First-principles data

Mg<sub>4</sub>Al<sub>11</sub>Ge<sub>4</sub>BN<sub>20</sub> [P1, no. 1] was studied in r²SCAN, where its maximum thickness-shear electromechanical coupling coefficient k² equals 7.7 %, its largest transverse piezoelectric stress coefficient e<sub>31</sub>,f of a film clamped in plane equals 0.98 C/m2 and its (e<sub>31</sub>,f²/ε)_max equals 10.9 GPa.

BaGa3AlThN6 [P1, triclinic] was studied in r²SCAN, where its maximum thickness-shear electromechanical coupling coefficient k² equals 9.2 %, its largest transverse piezoelectric stress coefficient e<sub>31</sub>,f of a film clamped in plane equals 1.82 C/m2 and its (e<sub>31</sub>,f²/ε)_max equals 17.7 GPa.